{"compound": "ordered Hf0.5Zr0.5O2", "space_group": "Pc, #7", "system": "Ti replacing Hf, polar orthorhombic phase, Hf and Zr in alternate (001) planes, charge -2, spin 1, about C1 symmetry, nucleus: Zr with 7 O at 2.05 to 2.34 Å, 3.38 Å from the atom with the most spin", "method": "HSE06", "remark": "not checked against measurements", "⁹¹Zr nuclear quadrupole coupling constant (NQCC) [MHz]": 19.0, "ηQ": 0.82}
{"compound": "H3O⁺-mediated Si–N hydrolysis in the SiN_x cluster model Si(NHSiH3)(NH2)2-NH2 in aqueous acid", "system": "associative pathway, 3 additional explicit waters, etchant concentration 1 mol/L", "method": "ωB97M-V/SMD//B3LYP-D4", "remark": "this method missed its lab check; ωB97M-V's Si-N barriers are far below those from measured etch rates", "gas-phase electronic contribution to ΔG‡ at 25 °C [kJ mol⁻¹]": 26.7, "continuum solvation contribution to the Gibbs energy of activation at 25 °C [kJ mol⁻¹]": 18.2, "ΔZPE‡ at 25 °C [kJ mol⁻¹]": -14.7, "thermal enthalpy correction to ΔG‡ (excluding ZPE) at 25 °C [kJ mol⁻¹]": 3.8, "entropic component of the activation free energy (−TΔS, 25 °C) [kJ mol⁻¹]": -9.0}
{"compound": "clean TiN(100)", "system": "reaction [C5H4N]* + Ru(PhEt)(Et-chd) → [C5H4N]Ru(PhEt)* + Et-chd (Ru(PhEt)(Et-chd) = (1-ethyl-1,4-cyclohexadiene)(ethylbenzene)ruthenium) at a full inhibitor layer of pyridine (bound by pyridine → C5H4N* + ½ H2; 4.5 per nm²), less one molecule per cell,, 1.78 nm² surface unit cell, gas-phase pressure of 10 Pa", "method": "transition-state theory on optB88-vdW//r2SCAN+rVV10", "remark": "not checked against measurements; from a constrained structure, not a true saddle; its electronic state is in doubt; with estimated vibrations", "log10 of the rate constant from the adsorbed state in s⁻¹ at 250 °C": -35.5}
{"compound": "tetragonal polymorph of Hf0.5Zr0.5O2 (P42/nmc) with 12.5% of its cation sites taken by Gd and 12.5% by Ta", "system": "cell and ions relaxed to zero stress, single Hf12Zr12Gd4Ta4O64 SQS cell", "method": "r2SCAN+rVV10", "volume per cation site [Å^3]": 33.97}
{"compound": "H-transfer step from adsorbed CH2CH to the Co(0001) surface, CH2CH* → C2H2* + H*", "method": "rev-vdW-DF2", "remark": "not checked against measurements", "reaction energy relative to isolated adsorbed species, without coadsorbate interactions [eV]": -0.77}
{"compound": "Σ59 (553)[1-10] symmetric tilt grain boundary in CsCl-type RuAl", "method": "GGA-PBEsol", "remark": "not checked against measurements", "work of separation, W_sep [J/m2]": 4.56}
{"compound": "amorphous Y2Si2O7", "system": "reaction Y-O + HF → Y-F + H-O of one molecule with one Y-O bond, at one 2.26 Å bond picked for a low transition state and for a low product, with the attacked Y bonded to 8 O, and the leaving O to 1 Si and 2 Y at angles of 98° and 141° to the bond", "method": "PBE0-D3(BJ) on r2SCAN+rVV10 geometries", "remark": "a learned potential made the glass", "calculated zone-center band gap of the bare supercell before adding the molecule [eV]": 6.71}
{"compound": "Al3Ni2", "space_group": "P-3m1, #164", "system": "Cu replacing Al, Al site, Wyckoff position 2d", "method": "PBEsol + defect scattering theory", "remark": "not checked against measurements", "direction-averaged residual resistivity per atomic percent in the dilute limit [μΩ cm per at.%]": 5.05}
{"compound": "monoclinic P21/c Hf0.5Zr0.5O2 doped with 12.5% Ti on the cation sites", "system": "cell and ions relaxed to zero stress, single Hf14Zr14Ti4O64 SQS cell", "method": "GGA-PBEsol", "remark": "not checked against measurements", "min(apc, bpc, cpc) [Å]": 5.072, "bpc (apc ≤ bpc ≤ cpc) [Å]": 5.159, "pseudocubic long-axis length [Å]": 5.257}
{"compound": "a Si dangling bond (backed by two Si and one O) near the interface of Al2O3 on Si(001)", "system": "0.6 Å into the Si from interface 1, the upper (001) face of Si against Al2O3, total charge 0, reaction: Si• + NH3 → Si-NH2 + H", "method": "HSE06 + transition-state theory with a kT/h prefactor", "remark": "one path at one site in one model; the bonds that change differ from those named; the released atom ends up bonded, not free; not checked against measurements", "log10(k_rev/s⁻¹) with zero-point energy correction at 125 °C": 10.5, "log10(k_rev/s⁻¹) with zero-point energy correction at 400 °C": 11.7}
{"compound": "interstitial O in amorphous In-Ga-Zn oxide (In:Ga:Zn = 2:1:2)", "system": "Fermi level at the conduction band minimum, against ½O2", "method": "r²SCAN", "remark": "a learned potential made the glass; not checked against measurements, and a related check on crystals missed", "formation energy spread (1σ) over sites at charge 0 [eV]": 0.18, "formation energy spread (1σ) over sites at charge -2 [eV]": 0.32}
{"compound": "Si(111) covered with hydrogen except at the reacting site", "system": "band of the Si-H stretch of SiH bonded to three Si (one mode per cell) at the reacting site after the step GeH4(g) → GeH3* + H* (at two neighbouring top atoms (bare Si and bare Si)), supercell cross-section 1.2 nm²", "method": "GGA-PBEsol", "remark": "the product may have lower forms", "ω_harm [cm^-1]": 2087}
{"compound": "amorphous InGaZnO4 (cooled at 3 K/ps)", "system": "In atom (neighbours O at 2.08, 2.08, 2.15 and 2.20 Å; H at 1.82 Å; nearest metal In at 3.17 Å; 1.82 Å from the defect) at interstitial H (charge -1; as H on metal; nearest metals In at 1.8 Å, Ga at 2.7 Å, Zn at 2.9 Å, Ga at 2.9 Å and In at 2.9 Å)", "method": "LAK on r2SCAN geometries", "remark": "such values missed their lab check, which had only other elements; a learned potential made the glass; usually not the lowest form at this charge; includes a lasting rearrangement of the glass", "¹¹⁵In nuclear quadrupole coupling constant (C_Q) [MHz]": 222, "asymmetry parameter η of the electric field gradient tensor": 0.87}
{"compound": "aqueous cleavage of the Si-As bond of SiH2(OH)-AsH2 (a cluster model of arsenic-doped silicon) by HF2⁻", "system": "associative pathway, 3 additional explicit waters, etchant concentration 1 mol/L", "method": "DLPNO-CCSD(T)/CBS//B3LYP-D4 plus ωB97M-V/SMD solvation", "remark": "this method missed its lab check", "ΔG(separated reactants → reactant complex) at 25 °C [kJ mol⁻¹]": 25.6, "ΔG_TS1 relative to the sum of the isolated reactants (Si–F bond making, T = 25 °C) [kJ mol⁻¹]": 49.9, "ΔG(INT) vs. separated reactants (adduct, 25 °C) [kJ mol⁻¹]": 37.6, "ΔG‡ of the second TS (Si–As scission with H transfer, 25 °C) measured from the separated reactants [kJ mol⁻¹]": 38.6, "ΔG(separated reactants → product complex) at 25 °C [kJ mol⁻¹]": -75.6}
{"compound": "gaseous IrO(OH)2", "system": "name: dihydroxooxoiridium", "method": "ωB97M-V without VV10//ωB97X-D3(BJ)", "electric dipole moment [D]": 1.67}
{"compound": "fluorine incorporated in place of oxygen in an amorphous oxide of In, Ga and Zn in the atomic ratio 1:4:1", "system": "oxygen position formerly bound to gallium (1.82 Å), zinc (1.96 Å) and indium (2.08 Å)", "method": "r²SCAN", "remark": "a learned potential made the glass; not checked against measurements; one site in one model", "ΔE for filling V_O with ½F2 (q = 0 → +1, EF = E_CBM, negative if favorable) [eV]": -4.19, "ΔE for filling V_O with ½F2 (q = +2 → +1, EF = E_CBM, negative if favorable) [eV]": -5.42}
{"compound": "monoclinic hafnium oxide", "system": "N replacing O, O site type: 3 × Hf at mean 2.08 Å, spin polarization 0 μB at q = +5 and 1 μB at q = +4", "method": "DD-r2SCAN", "remark": "it has rearranged away from the named sites; an unsure charge correction; such values missed their lab check", "E(q = +5, Req of q = +4) − E(q = +5, Req of q = +5) [eV]": 1.41, "Huang–Rhys factor in charge state +5, starting from the geometry of charge state +4": 36, "effective harmonic phonon energy of the q = +5 potential energy curve in the +5/+4 configuration coordinate diagram [meV]": 35, "E(q = +4, Req of q = +5) − E(q = +4, Req of q = +4) [eV]": 1.52, "Huang–Rhys factor in charge state +4, starting from the geometry of charge state +5": 36, "effective harmonic phonon energy of the q = +4 potential energy curve in the +5/+4 configuration coordinate diagram [meV]": 38}
{"compound": "Σ73 (661)[1-10] symmetric tilt grain boundary in fcc Al", "method": "GGA-PBEsol", "remark": "the same calculation in r2SCAN missed its lab check", "GBE (grain boundary energy) [J/m2]": 0.416}
{"compound": "layer of SiO2 on top of Si3N4", "system": "N atom (bonded to 3 Si at 1.71 to 1.78 Å; 3.4 Å from the defect's centre; 3.7 Å into the amorphous Si3N4 from the interface) at an N vacancy (charge -3; 5.8 Å into the amorphous Si3N4 from the interface) in a stack", "method": "HSE06", "remark": "one small model of the interface; atoms move off their sites", "IAO atomic charge of nitrogen in the electronic ground state [e]": -1.13}
{"compound": "germanium", "system": "Ru on a lattice site, energetically preferred configuration in each charge state", "method": "r²SCAN", "relaxation volume of the defect with charge 0 [Å^3]": -4.0, "dE_f/dε for biaxial strain in the (001) plane, tension positive, q = 0 [meV/%]": 24, "strain coefficient of the formation energy for uniaxial stress along [110], tension positive, charge state q = 0 [meV/%]": 12}
{"compound": "hydrogen-passivated Si0.5Ge0.5(100)-(2×1) surface with a single H on every dimer atom", "system": "simulation cell cross-section 1.22 nm²", "method": "r2SCAN+rVV10", "remark": "one random arrangement of the alloy", "slab E_HOMO (vacuum level = 0) [eV]": -5.06, "vacuum-referenced conduction band minimum (CBM) of the slab [eV]": -3.38}
{"compound": "gas-phase reaction ZnClI⁻ → ZnI⁻ + Cl", "method": "ωB97M-V//ωB97X-D3(BJ)", "remark": "not checked against measurements", "dissociation energy (T = 0 K) [eV]": 3.23}
{"compound": "gas-phase dissociation SnMe3Cl → SnMe3 + Cl", "method": "CCSD(T)//ωB97X-D3(BJ)", "remark": "not checked against measurements", "energy required to break the bond at T = 0 K [eV]": 4.27}
{"compound": "free pair of neutral magnesium and platinum atoms", "system": "energies in the center-of-mass system, collision at zero impact parameter, lowest state found", "method": "scalar-relativistic CCSD(T)", "remark": "not checked against measurements; lacks spin-orbit coupling, which matters here", "closest-approach distance at 1 eV [Å]": 1.783, "closest-approach distance at 3 eV [Å]": 1.690, "closest-approach distance at 10 eV [Å]": 1.510, "closest-approach distance at 30 eV [Å]": 1.289, "closest-approach distance at 100 eV [Å]": 1.024}